MgZn5Y4Mn2 (I4mm) was studied in DFT-HSE06, where its density of states within about 0.4 eV of the Fermi level equals 0.444 states/eV per atom, its spin polarisation near the Fermi level equals -24.99 % and its largest spin moment on one atom equals 4.510 μB.
MnVNb2 (Fm-3m) was studied in MACE-MPA-0 (machine-learned potential), where its bulk modulus equals 193 GPa.
Within DFT-r2SCAN, Mg2HgO3 (P-6m2) is found to have a calculated band gap of 0.00 eV.
Within DFT-PBEsol, BeZn2CdTe4 (P-42m) is found to have a lowest optical phonon at the zone centre (negative if imaginary) of 45.40 cm⁻¹, a mean electronic relative permittivity of 8.629 and a long-wavelength refractive index (mean over directions) of 2.938.
Within r²SCAN+D3(BJ), SnHfSe2Te2 (C2/m) (remark: doubtful: it relaxed to a cell whose proportions differ from the given one's by over 8%) is found to have a lowest optical phonon at the zone centre (negative if imaginary) of 32.29 cm⁻¹.
Within DFT-HSE06, AlFrO2 (Fd-3m) (remark: without LO-TO splitting) is found to have a highest zone-center phonon frequency of 873 cm-1.
SiN2 (Pa-3) (+1.5% uniaxial deformation along [110]) was studied in DD-RSH-CAM, where its calculated band gap equals 7.38 eV.
Within DFT-PBEsol, ScNbP2 (R-3m) is found to have a bulk modulus of 141 GPa.
Within DFT-HSE06, AuTiZr2 (P4/mmm) (+0.8% (100) biaxial strain) is found to have a calculated band gap of 0.00 eV.
Ir6WTi (P4/mmm) was studied in PET-OMat-S (machine-learned potential) (remark: without LO-TO splitting), where its highest zone-center phonon frequency equals 224 cm-1.
ordered In0.4Ga0.6P0.4As0.6 (R3m) was studied in DFT (LDA), where its formation energy equals -0.26 eV/atom.
sphalerite (ZnS) (-2% uniaxial deformation along [001]) was studied in PET-MAD-S 1.6 (machine-learned potential), where its energy relative to the unstrained cell equals 1.270 meV/atom and its uniaxial stress, positive in tension equals -1.051 GPa.